PBEsol on HSE06 geometries run on beta-Si3N4 (P63/m), Ta interstitial defect, charge +1, spin 1, about S6 symmetry, nucleus: N with 3 Si at 1.73 to 1.74 Å, 3.29 Å from the atom with the most spin, mean of 6 alike finished: isotropic part of the nitrogen-14 hyperfine tensor = 2.01 MHz, ¹⁴N dipolar HFCC A_dip (A∥ = A_iso + 2A_dip) = 0.49 MHz, ¹⁴N NQCC = -2.14 MHz, spin density integrated over the atom's Voronoi cell = 0.031 electrons
PBEsol on HSE06 geometries run on wurtzite AlN, N interstitial, charge +2, spin 1/2, about C1 symmetry, nucleus: N with 4 Al at 1.82 to 1.91 Å, 2.84 Å from the atom with the most spin finished: isotropic part of the nitrogen-14 hyperfine tensor = 5.60 MHz, ¹⁴N dipolar HFCC A_dip (A∥ = A_iso + 2A_dip) = 1.94 MHz, spin density integrated over the atom's Voronoi cell = 0.036 electrons
r2SCAN on HSE06 geometries run on wurtzite GaN (P63mc), F on N's site next to a vacancy of Ga, charge 0, spin 1/2, about C1 symmetry, nucleus: N with 3 Ga at 1.92 to 1.93 Å, with the most spin (remark: in a test radical the isotropic part was over 25% off the all-electron value) finished: isotropic part of the nitrogen-14 hyperfine tensor = 59.3 MHz, ¹⁴N dipolar HFCC A_dip (A∥ = A_iso + 2A_dip) = 36.1 MHz
DFT-HSE06 run on Si2N2O (Cmc21), F on O's site next to a vacancy of Si, charge -2, spin 1/2, about C1 symmetry, nucleus: N with 2 Si at 1.68 Å, with the most spin finished: isotropic part of the nitrogen-14 hyperfine tensor = 52.3 MHz, ¹⁴N dipolar HFCC A_dip (A∥ = A_iso + 2A_dip) = 36.6 MHz, ¹⁴N NQCC = 5.15 MHz, electric field gradient asymmetry parameter = 0.67, spin density integrated over the atom's Voronoi cell = 0.782 electrons, l = 0 projected spin population in the atom's PAW sphere = 0.028 electrons